Calculated properties

transition-state theory on rev-vdW-DF2//r2SCAN+rVV10 predicts that the reaction N-H* + Ru(EtCp)(NC4H4) → N-Ru(EtCp)* + pyrrole (Ru(EtCp)(NC4H4) = (ethylcyclopentadienyl)(pyrrolyl)ruthenium) at a full inhibitor layer of acetic acid (bound by AcOH + NH2* → C2H3O2* + NH3; 4.3 per nm²), less one molecule per cell, on a-Si3N4 slab terminated by NH2 (4.3 nm⁻²) and NH (4.3 nm⁻²) (surface cell area 1.16 nm², p = 10 Pa) (remark: not checked against measurements; its edge-sharing tetrahedra may be unusually reactive; one patch of a glass that a learned potential made; the slab has a lower form; with estimated vibrations) has an Arrhenius activation energy of the surface reaction starting from the adsorbed state at 250 °C of 2.01 eV, a log10 of the forward rate constant from the adsorbed state (s⁻¹) at 250 °C of -7.2, a base-10 logarithm of the reverse rate coefficient in s⁻¹ at 250 °C of 13.0, an activation energy from the local Arrhenius slope for gaseous product desorption at 250 °C of 0.85 eV, a log10[k_des(product) (s⁻¹)] at 250 °C of 10.5 and a log10 of the reactive uptake coefficient at 250 °C of -20.0. transition-state theory on r2SCAN+rVV10 predicts that the reaction Co(CO)3(NO) → Co(CO)2(NO)* + CO on methylated amorphous SiO2 (a model of SiOCH), with 2.8 Si-CH3 and 1.4 OH per nm² (1.45 nm² cell, gas at 10 Pa) (remark: this method missed its lab check on sticking probabilities; one patch of a glass that a learned potential made; the slab may have a lower form) has an Arrhenius activation energy of the surface reaction starting from the adsorbed state at 250 °C of 1.51 eV, a log10 A (s⁻¹), reaction from the adsorbed state, 250 °C of 13.4, a log10 of the forward rate constant from the adsorbed state (s⁻¹) at 250 °C of -1.1, a base-10 logarithm of the reverse rate coefficient in s⁻¹ at 250 °C of 9.4 and a log10 of the reactive uptake coefficient at 250 °C of -14.1. transition-state theory on r2SCAN+rVV10 predicts that the reaction RuCp2 → C10H9Ru* + H* (by C-H scission; RuCp2 = bis(cyclopentadienyl)ruthenium) at a full inhibitor layer of acetic acid (bound by AcOH → C2H3O2* + ½ H2; 7.6 per nm²), less one molecule per cell, on bare Ru(0001) (1.57 nm² cell, gas at 10 Pa) (remark: not checked against measurements; with estimated vibrations) has an Arrhenius activation energy of the surface reaction starting from the adsorbed state at 250 °C of 2.49 eV, a log10 A (s⁻¹), reaction from the adsorbed state, 250 °C of 12.1, a log10 of the forward rate constant from the adsorbed state (s⁻¹) at 250 °C of -12.0, a base-10 logarithm of the reverse rate coefficient in s⁻¹ at 250 °C of 11.2 and a log10 of the reactive uptake coefficient at 250 °C of -24.5. transition-state theory on ωB97M-V//r2SCAN+rVV10 predicts that the reaction O-H* + HfCl4 → O-HfCl3* + HCl at a full inhibitor layer of methanesulfonic acid (bound by MeSO3H + OH* → CH3SO3* + H2O; 4.2 per nm²), less one molecule per cell, on amorphous HfO2 surface bearing 6.7 OH groups per nm² (surface cell area 1.19 nm², p = 10 Pa) (remark: not checked against measurements; one patch of a glass that a learned potential made; the reference layer relaxed to a lower form; with estimated vibrations) has an Arrhenius activation energy of the surface reaction starting from the adsorbed state at 250 °C of 0.78 eV, a log10 of the forward rate constant from the adsorbed state (s⁻¹) at 250 °C of 5.6 and a log10 of the reactive uptake coefficient at 250 °C of 0.0. transition-state theory on r2SCAN+rVV10 predicts that the reaction [C3H4F3S]* + MoO2Cl2 → Cl* + [C3H4F3S]MoO2Cl at a full inhibitor layer of CF3C2H4SH (bound by CF3C2H4SH + OH* → C3H4SF3* + H2O; 2.7 per nm²), less one molecule per cell, on amorphous Al2O3 surface bearing 7.2 OH groups per nm² (surface cell area 1.11 nm², p = 10 Pa) (remark: not checked against measurements; an unconfirmed saddle; one patch of a glass that a learned potential made; other bonds change too; the slab has a lower form; with estimated vibrations) has an Arrhenius activation energy of the surface reaction starting from the adsorbed state at 400 °C of 0.41 eV, a log10 A (s⁻¹), reaction from the adsorbed state, 400 °C of 13.2, a log10 of the forward rate constant from the adsorbed state (s⁻¹) at 400 °C of 10.1 and a log10 of the reactive uptake coefficient at 400 °C of 0.0. transition-state theory on rev-vdW-DF2//r2SCAN+rVV10 predicts that the reaction [C2H5S]* + Ru(tmm)(CO)3 → [C2H5S]Ru(tmm)(CO)2* + CO (Ru(tmm)(CO)3 = tricarbonyl(trimethylenemethane)ruthenium) at a full inhibitor layer of ethanethiol (bound by EtSH → C2H5S* + ½ H2; 5.0 per nm²) on clean TiN(100) surface (surface cell area 1.78 nm², p = 10 Pa) (remark: not checked against measurements; an unconfirmed saddle; its electronic state is in doubt; other bonds change too; with estimated vibrations) has an Arrhenius activation energy of the surface reaction starting from the adsorbed state at 250 °C of 2.15 eV and a log10 of the forward rate constant from the adsorbed state (s⁻¹) at 250 °C of -9.4. transition-state theory on rev-vdW-DF2//r2SCAN+rVV10 predicts that the reaction [C2H6N]* + HfI4 → I* + [C2H6N]HfI3 at a full inhibitor layer of bis(dimethylamino)dimethylsilane (bound by SiMe2(NMe2)2 → SiC4H12N* + C2H6N*; 1.3 per nm²) on clean W(110) surface (surface cell area 1.48 nm², p = 10 Pa) (remark: not checked against measurements; an unconfirmed saddle; with estimated vibrations) has an Arrhenius activation energy of the surface reaction starting from the adsorbed state at 250 °C of 0.80 eV, a log10 of the forward rate constant from the adsorbed state (s⁻¹) at 250 °C of 5.2, a base-10 logarithm of the reverse rate coefficient in s⁻¹ at 250 °C of -2.4 and a log10 of the reactive uptake coefficient at 250 °C of -8.8.